DFT results

| crystal | space group | method | result |
|---|---|---|---|
| V2OF5 | P1 | r2SCAN+U | electron density of states mass 12 m_e; effective density of conduction states at 300 K 1e+21 per cm³; distance to the next conduction band of its spin 0.06 eV; distance to the conduction bottom of the other spin 0.09 eV; hole mass 19 m_e; hole density of states mass 11 m_e |
| monoclinic Ti4ZrN | No. 15 | r²SCAN | elastic constant (C11) 219 GPa; elastic constant (C12) 87.5 GPa; elastic constant (C13) 81.9 GPa; elastic constant (C22) 211 GPa; elastic constant (C23) 108 GPa; elastic constant (C33) 231 GPa |
| marcasite-type RuTe2 | Pnnm | r2SCAN shifted to the HSE06 gap | refractive index at 589 nm (along a) 5.14; refractive index at 589 nm (along b) 4.72; refractive index at 589 nm (along c) 4.47 |
| trigonal NiPb2Rb3F9 | No. 164 | HSE06 | sizes of the largest moments within atomic spheres (Ni) 1.75 μB |
| cubic Sn12Pd4Y | No. 204 | r²SCAN | states at the Fermi level 0.44 per eV per atom |
| orthorhombic CdAuCa | No. 62 | r²SCAN | interband ε2 (3 eV) 5.6; interband ε2 (5 eV) 4.5 |
| rhombohedral Co7ScLa12 | No. 148 | r²SCAN | states at the Fermi level 0.89 per eV per atom |
| orthorhombic PtSiAs | No. 61 | r²SCAN | electrons per atom (filled shells, As 4p) 3.5; band centre from the valence band top (filled shells, As 4p) -3.53 eV |